{"formula": "AlSiPS", "sg": "P3m1", "xc": "r2SCAN+SOC", "r2SCAN band gap with spin-orbit coupling [eV]": 1.29}
{"formula": "tetragonal AuNi2Mo", "sg": "P4/mmm, #123", "xc": "r2SCAN", "atomic volume [Å^3/atom]": 13.4}